Formula & Space group & Functional & Remark & E_mix (ref. Ca2Cu2CoO2S2 and Ca2Ag2CoO2S2, both I4/mmm) [meV atom⁻¹] \\
\hline
Ca2CuAgCoO2S2 & I-4m2 & BEEF-vdW & doubtful: it includes the strain energy of another functional's geometry & 27.34 \\